Computed values

The band of the bend of CH bonded to two C and Ru (mixed with the C-C stretch of CH bonded to two C and Ru; the highest in wavenumber of 5 such; 2 modes per cell) at the reacting site before the step O-Ru(C5H5)* + HCOOH → O-Ru(O2CH)* + CpH (earlier: RuCp2 binds at O-H and loses Cp as CpH) on α-cristobalite SiO2(101) with 4.9 single silanols per nm² (1.6 nm² cell) was studied in rev-vdW-DF2 (remark: not checked against measurements), where its IR intensity per cell with the field normal to the surface equals 0.6 km/mol.